Simulation summary

## Ta at the Σ9 (114)[1-10] symmetric tilt grain boundary in fcc Rh, 0.82 solute atoms per nm²
r2SCAN meta-GGA results
remark: this method missed its lab check
E_seg at the most stable site (reference: most stable site in bulk Rh, negative = bound): -0.41 eV